DFT results

GGA-PBEsol predicts that the (10-10) surface of Mn3Ga in P63/mmc (4.4 Å film) (remark: not the ground state; doubtful) has a surface energy of 1.61 J/m².
r²SCAN+SOC gives the (010) surface of LuMoO4Cl in P-1 (11.9 Å film) a surface energy of 0.48 J/m².
PET-MAD-S 1.6 (machine-learned potential) gives a (010)-oriented AgInSeTe surface in Cc, no. 9 (8.8 Å thick layer) a surface energy of 0.31 J/m².
PET-OMat-S (machine-learned potential) predicts that a (10-10)-oriented Al3FeSn2Y3 surface in P-62m, no. 189 (18.6 Å thick layer) has a surface energy of 0.90 J/m².